Computed values

formula	symmetry	theory	remark	ΔE_f [eV per atom]
Li3NbS4	P-43m	GGA-PBE	-	-1.17
Sr2ZrTiO6	No. 123	GGA-PBEsol	doubtful: it includes the strain energy of another functional's geometry	-3.30
HfNbSiGe	No. 25	GGA-PBE	-	-0.37
Na2MnNb2O7	No. 63	PBE+U	-	-2.60
Cs2CuAsBr6	No. 123	revTPSS	doubtful: it includes the strain energy of another functional's geometry	-1.02
Ti3AlC2	P63/mmc	GGA-PBE	-	-0.83
MoGa2B2	No. 44	GGA-PBEsol	-	0.11
In2CO	No. 123	GGA-PBE	-	0.04